crystal, symmetry, system, method, remark, magnetic moment [μB/atom]
MnFe6Ge6, P6/mmm, "(10-11) surface, 11.3 Å film", GGA-PBEsol, -, 1.06
Y2FeCo3, P63/mmc, "(10-10) surface, 13.2 Å film", r²SCAN, -, 0.98
Ti4CuAg5, Amm2, -, HSE, -, 0.47
NiFe2Se4, C2/m, "(110) surface plane, 9.9 Å slab", BEEF-vdW, doubtful, 0.64
Ti6Bi2N, -, "(0001)-cut slab, ~14 Å thick, indexed on the ordered crystal's axes, outermost Bi replaced by As", r²SCAN, -, 0.37
MgPt2Ni, I4/mmm, -, r²SCAN, -, 0.34
MgInVCl6, P312, -, r²SCAN, -, 0.22
Ba2CaRuO6, Fm-3m, -, vdW-DF2, not the ground state, 0.20
Co6BSn2, Fm-3m, -, mBEEF, -, 0.90
Co5Al, P-62m, "(10-10) surface plane, 14.9 Å slab", r²SCAN, -, 1.44
BaIrPtO6, P312, -, SCAN, -, 0.33
Ni5Cu, P4/mmm, -, r²SCAN, -, 0.57
LaScNi4, P6/mmm, -, r²SCAN, -, 0.18
MnAuO3, P2_1/m, "(100) surface plane, 17.8 Å slab", HSE, not the ground state, 0.70
CeZn2Al2, I4/mmm, "(100) surface plane, 6.2 Å slab", r²SCAN, doubtful: the cell isn't fully relaxed, 0.35
Hf2Co3Al, P63/mmc, "(10-10) surface, 8.7 Å film", HSE, "doubtful: the cells may be in different spin or electronic states, so their differences needn't come from the stated change", 0.55